Simulation summary

Within HISS + transition-state theory with r2SCAN prefactors, two H atoms trapped in an O vacancy in low-density amorphous InGaZnO4 (ρ = 4.75 g/cm³) (average over sites) (remark: a learned potential made the glass; not checked against measurements) is found to have an order of magnitude (log10) of the per-second rate of the lowest-barrier H hop among the metals at 100 °C, charge state 0 of 3.5, an order of magnitude (log10) of the per-second rate of the lowest-barrier H hop among the metals at 250 °C, charge state 0 of 6.2 and an order of magnitude (log10) of the per-second rate of the lowest-barrier H hop among the metals at 400 °C, charge state 0 of 7.7.